According to HSE12s, NpOS (P4/nmm, #129) (remark: doubtful) has an average DOS within approximately ±0.2 eV of the Fermi level of 0.875 states/eV per atom and a spin polarization near E_F of 100 %.
At the r²SCAN level, a Ga-on-Al substitution (site 1 of 2) in TiNbAl2 (I-4m2, #119) (substituted fraction x = 1/18) shows a substitution energy E_sub of -0.06 eV.
According to r²SCAN, a P-on-O substitution (next to 2 Ge and 1 Si) in GeSiO4 (Cmmm, #65) (substituted fraction x = 1/32) has a net spin magnetisation per cell of 1 μB and a max. atomic spin moment m_s of 0.434 μB.
According to PET-OMat-S (machine-learned potential), LaPdZn2Si (Imm2, #44) has a min. optical phonon freq. at Γ (imag. as negative) of 61.33 cm^-1.